Computed values

Compound; Space group; Method; Result
BaPd3Ag2; P6/mmm; r²SCAN; "real part of the relative permittivity at 633 nm -0.76; imaginary part of the dielectric function at 633 nm 22"
Ir2Sn3; P63/mmc; r²SCAN; volume 20.6 Å^3/atom
BaAgAuGeSe4; C2; r2SCAN+rVV10; elastic modulus c46 -4.0 GPa
alluaudite-type NaCo3(HAsO4)2(AsO4); -; r2SCAN+U; "H–O nearest-neighbor distance 1.08 Å; As–O nearest-neighbor distance 1.67 Å; Co–O nearest-neighbor distance 2.07 Å; Na–O nearest-neighbor distance 2.32 Å"
YZrPt2; P21/m; r²SCAN; "real part of the relative permittivity at 633 nm 2.4; imaginary part of the dielectric function at 633 nm 12"
Mn4Co3Ni; I4/mmm; r²SCAN; "Mn–Co nearest-neighbor distance 2.47 Å; Mn–Ni nearest-neighbor distance 2.49 Å"
Mg14ZnCrO16; Pmmm; r2SCAN+U; "effective valence band density of states (300 K) 2.8e+20 cm^-3; ΔE to next VB (same spin) 1.42 eV"
BaPb2S3; Immm; r2SCAN+rVV10; "Pb–S nearest-neighbor distance 2.96 Å; Ba–S nearest-neighbor distance 3.05 Å"
C15H10BrFO2S; P-1; r2SCAN+rVV10; volume 10.6 Å^3/atom
Ti4ZnGa11; P4mm; r²SCAN; "R at λ = 450 nm 55 %; R at λ = 550 nm 57 %; R at λ = 633 nm 56 %; R at λ = 650 nm 55 %"
Ca2YNpO6; R3; r²SCAN; "Np–O nearest-neighbor distance 2.14 Å; Y–O nearest-neighbor distance 2.23 Å; Ca–O nearest-neighbor distance 2.32 Å"
NiMn2O4; Fdd2; r2SCAN+U; "maximum sphere-projected spin moment 3.32 Bohr magnetons; mean spin-splitting energy over the uppermost 1 eV of the occupied bands 0.083 eV; average spin splitting within 1 eV above the conduction band minimum 0.028 eV; energy of the lowest competing magnetic order relative to the lowest altermagnetic order 1.8 meV per magnetic atom"
KCoFe2Br8; P1; HSE06; "size of the largest magnetic moment inside any iron atomic sphere 3.91 Bohr magnetons; size of the largest magnetic moment inside any cobalt atomic sphere 2.64 Bohr magnetons; size of the largest magnetic moment inside any bromine atomic sphere 0.16 Bohr magnetons"
BaMg5Ge2; Immm; r²SCAN; volume 24.3 Å^3/atom
Ba4AlSb4; P42/nmc; r2SCAN+rVV10; "bare conduction-electron plasma energy Ep 1.68 eV; lowest unscreened intraband plasma energy over electric-field directions 1.62 eV; lowest plasmon energy ħω_pl 9.84 eV; solar energy absorption of an opaque layer 72 %; visible light transmittance of a 10 nm film 52 %; width of the photon-energy range with hyperbolic dispersion 0.00 eV"
SbNH3F6; C2/c; r2SCAN+rVV10; "effective electron mass in the b direction 0.85 m₀; effective mass of electrons along the crystallographic a axis 0.85 m₀; electron effective mass perpendicular to the ab plane 1.4 m₀"